Computed values

[rev-vdW-DF2] AuGaS2 (No. 122): lowest zone-center optical phonon frequency (negative if imaginary) = -46.05 1/cm
[PBEsol] VW2MoSi8 (P4/mmm): bulk modulus = 217 GPa
[optB88-vdW] AlMo (No. 194): atomic volume = 15.6 Å³/atom
[LDA] GaIrMg (No. 107): formation enthalpy = -0.40 eV/atom
[PBEsol] In2S3SnTe2 (No. 1): mass density = 4.279 g/cm^3, average nearest-neighbor distance ⟨d_NN⟩ = 2.511 Å, a-axis lattice constant = 6.396 Å, cell parameter along the b axis = 7.130 Å, unit-cell edge length c = 7.254 Å, average bond length from S to its 2 closest atoms = 2.458 Å
[PET-OMat-S (machine-learned potential)] GaAlAsSb (Pmm2), at 1.5 GPa: average lattice thermal conductivity at 300 K = 29.55 W m-1 K-1, isotopically pure lattice thermal conductivity κ_pure at 300 K, averaged over x, y and z = 29.99 W m-1 K-1
[HLE17] ordered In0.8Ga0.2P (No. 82), -4.5% uniaxial deformation along [100]: theoretical minimum vertical band gap = 0.994 eV; vs experiment: unstrained In0.8Ga0.2P (alloy, F-43m): band gap 1.54 eV (single crystal, 300 K, direct, absorption)
[AK13] ordered Ga0.2Al0.8N (No. 87): electron effective mass = 0.54 m_e
[HSE06] S2TeY2 (No. 71): theoretical band gap E_g = 2.64 eV
[PBEsol] ordered Mg0.5Cd0.5Se (No. 59): largest normal-mode wavenumber at the simulation cell's Brillouin-zone center = 221.9 1/cm
[PBEsol] PbSe4Sn2Zn (No. 12): Voigt–Reuss–Hill shear modulus = 16.86 GPa, Hill-averaged Young's modulus = 45.27 GPa, ν_VRH = 0.343, polycrystalline P-wave velocity = 3.199 km/s, speed of sound (shear waves, polycrystal) = 1.565 km/s, Debye temperature (elastic) = 179.2 K
[PBEsol] Pb2SnSiAs4 (I-4), on the lattice of Cd2SnSiAs4: lowest zone-center optical phonon frequency (negative if imaginary) = -61.25 1/cm